Computed values

reaction TaH2(NH2)Cp2* → TaH(NH2)Cp2* + H* on N-terminated ε-TaN(10-11)
functional: rev-vdW-DF2
remark: an H atom lies under the surface at this top, so a lower path may exist
tantalum-hydrogen distance in the activated complex (bond being broken): 3.23 Å
ν_imag of the transition state (magnitude, slab frozen): 685 cm⁻¹
net adsorbate charge at the transition state from Bader analysis: -1.14 e
zero-point energy contribution to the forward activation barrier: 0.01 eV